According to HSE, a regular O atom (as a self-trapping site) near the interface of amorphous HfO2 on amorphous SiO2 (4.6 Å from interface 2 in a-HfO2, coordinated by 2 Hf) (remark: one site in one model; a metastable level; the glass itself may hold the carrier; this method missed its lab check) has a +1/0 CTL referenced to the VBM of amorphous HfO2 of 0.42 eV, an Ec − E(+1/0), amorphous HfO2 of 5.14 eV, a +1/0 CTL referenced to the VBM of amorphous SiO2 of 0.96 eV and an Ec − E(+1/0), amorphous SiO2 of 6.51 eV.